{"formula": "TlWO3", "sg": "Pm-3m", "xc": "r2SCAN meta-GGA", "mass density [g/cm3]": 11.45, "energy relative to competing phases [meV atom⁻¹]": 150, "atomization energy per atom [eV/atom]": 5.47, "density of states at the Fermi energy [per eV per atom]": 0.22}
{"formula": "Cs2YInCl6", "sg": "Fm-3m", "xc": "r2SCAN+rVV10", "mass density [g/cm3]": 3.23, "energy relative to competing phases [meV atom⁻¹]": 50, "atomization energy per atom [eV/atom]": 3.89}
{"formula": "Sc2ON", "sg": "R-3m", "xc": "r2SCAN meta-GGA", "mass density [g/cm3]": 4.46, "energy relative to competing phases [meV atom⁻¹]": -8, "atomization energy per atom [eV/atom]": 6.69, "density of states at the Fermi energy [per eV per atom]": 0.27}
{"formula": "Sc2RuAg3", "sg": "P4/mmm", "xc": "r2SCAN meta-GGA", "mass density [g/cm3]": 8.02, "energy relative to competing phases [meV atom⁻¹]": 12, "atomization energy per atom [eV/atom]": 4.19, "density of states at the Fermi energy [per eV per atom]": 0.35}
{"formula": "HfHCl", "sg": "R-3m", "xc": "r2SCAN+rVV10", "mass density [g/cm3]": 8.19, "energy relative to competing phases [meV atom⁻¹]": 91, "atomization energy per atom [eV/atom]": 4.58, "density of states at the Fermi energy [per eV per atom]": 0.25}
{"formula": "KPt3(CN)7", "sg": "C2", "xc": "r2SCAN meta-GGA", "mass density [g/cm3]": 3.98, "energy relative to competing phases [meV atom⁻¹]": 155, "atomization energy per atom [eV/atom]": 5.75}
{"formula": "LiPS2", "sg": "Cc", "xc": "r2SCAN meta-GGA", "mass density [g/cm3]": 2.21, "atomization energy per atom [eV/atom]": 3.44}
{"formula": "erbium orthoaluminate (ErAlO3)", "sg": "Pnma", "xc": "r2SCAN meta-GGA", "mass density [g/cm3]": 8.05, "energy relative to competing phases [meV atom⁻¹]": -2}
{"formula": "MgGa2As2S4", "sg": "R-3m", "xc": "optB86b-vdW", "mass density [g/cm3]": 3.77, "energy relative to competing phases [meV atom⁻¹]": 12}
{"formula": "MgGa3", "sg": "Pm-3m", "xc": "DFT (PBE)", "mass density [g/cm3]": 5.17, "energy relative to competing phases [meV atom⁻¹]": 13, "atomization energy per atom [eV/atom]": 2.43, "density of states at the Fermi energy [per eV per atom]": 0.33}
{"formula": "Ba2Sn(BO3)2", "sg": "C2/m", "xc": "r2SCAN meta-GGA", "mass density [g/cm3]": 5.27, "energy relative to competing phases [meV atom⁻¹]": 133, "atomization energy per atom [eV/atom]": 5.92}
{"formula": "Cs2Na2ZrTe4", "sg": "C222", "xc": "r2SCAN+rVV10", "mass density [g/cm3]": 3.95, "energy relative to competing phases [meV atom⁻¹]": 32, "atomization energy per atom [eV/atom]": 3.39}
{"formula": "NaAgI2", "sg": "Pmn21", "xc": "r2SCAN meta-GGA", "mass density [g/cm3]": 4.04, "energy relative to competing phases [meV atom⁻¹]": 49, "atomization energy per atom [eV/atom]": 2.46}
{"formula": "Ca2Pt2Al", "sg": "Immm", "xc": "r2SCAN meta-GGA", "mass density [g/cm3]": 7.78, "energy relative to competing phases [meV atom⁻¹]": 18, "atomization energy per atom [eV/atom]": 4.89, "density of states at the Fermi energy [per eV per atom]": 0.38}
{"formula": "Ge3Se2Br2", "sg": "C2/c", "xc": "r2SCAN+rVV10", "mass density [g/cm3]": 4.92, "energy relative to competing phases [meV atom⁻¹]": 47, "atomization energy per atom [eV/atom]": 3.27}
{"formula": "SrYSb", "sg": "I4/mmm", "xc": "r2SCAN+rVV10", "mass density [g/cm3]": 4.99, "energy relative to competing phases [meV atom⁻¹]": 29, "atomization energy per atom [eV/atom]": 4.05, "density of states at the Fermi energy [per eV per atom]": 0.59}
{"formula": "SrRuH8", "sg": "P21/m", "xc": "r2SCAN+rVV10", "mass density [g/cm3]": 3.69, "energy relative to competing phases [meV atom⁻¹]": 7, "atomization energy per atom [eV/atom]": 3.04}
{"formula": "Li4SrN2", "sg": "I41/amd", "xc": "r2SCAN meta-GGA", "mass density [g/cm3]": 2.46, "energy relative to competing phases [meV atom⁻¹]": -15, "atomization energy per atom [eV/atom]": 3.06}
{"formula": "ordered AgBr0.5Cl0.5", "sg": "R-3m", "xc": "vdW-DF-cx", "mass density [g/cm3]": 6.28, "energy relative to competing phases [meV atom⁻¹]": 3}
{"formula": "Ba3WO5Cl2", "sg": "Imm2", "xc": "r2SCAN meta-GGA", "mass density [g/cm3]": 5.50, "energy relative to competing phases [meV atom⁻¹]": 67, "atomization energy per atom [eV/atom]": 5.71}
{"formula": "CaTaO2N", "sg": "Cc", "xc": "r2SCAN meta-GGA", "mass density [g/cm3]": 7.07, "energy relative to competing phases [meV atom⁻¹]": 8, "atomization energy per atom [eV/atom]": 6.77}
{"formula": "ThBi2", "sg": "P4/nmm", "xc": "r2SCAN meta-GGA", "mass density [g/cm3]": 11.16, "energy relative to competing phases [meV atom⁻¹]": -49, "atomization energy per atom [eV/atom]": 4.18, "density of states at the Fermi energy [per eV per atom]": 0.37}
{"formula": "Au4PbSb3", "sg": "Imm2", "xc": "r2SCAN meta-GGA", "mass density [g/cm3]": 11.69, "energy relative to competing phases [meV atom⁻¹]": 27, "atomization energy per atom [eV/atom]": 3.05, "density of states at the Fermi energy [per eV per atom]": 0.31}
{"formula": "Mo2B7", "sg": "P-3m1", "xc": "r2SCAN meta-GGA", "mass density [g/cm3]": 5.85, "energy relative to competing phases [meV atom⁻¹]": 22, "atomization energy per atom [eV/atom]": 6.34, "density of states at the Fermi energy [per eV per atom]": 0.10}